HSE06 hybrid DFT gives monoclinic Mg₃WN₄ [C2/m] a shortest distance from W to its first shell of neighbours of 1.866 Å and a longest distance from W to its first shell of neighbours of 1.889 Å. r2SCAN meta-GGA gives monoclinic W₃Mo₂Ru₃ [Pm] a shortest distance from W to its first shell of neighbours of 2.599 Å and a longest distance from W to its first shell of neighbours of 3.411 Å.